Computed values

## orthorhombic PbSn$_3$O$_8$ [Pmn2$_1$]
r2SCAN+rVV10 results
magnetization M: 0.00 μB/atom

## cubic Rb$_2$AgNiF$_6$ [Fm$\bar{3}$m]
r2SCAN results
maximum local magnetic moment: 1.32 μB
magnetisation μ$_{0M}$: 0.08 T
magnitude of the spin polarization at the Fermi level: 100 %
energy by which FM order is favored over the best competing order: 48 meV per magnetic atom

## orthorhombic Fe$_2$CuGe$_2$ [Pmma]
r2SCAN results
magnetization M: 0.00 μB/atom

## monoclinic Ba(NH$_2$)$_2$ [C2/m]
r2SCAN results
cell volume per atom: 12.3 Å³/atom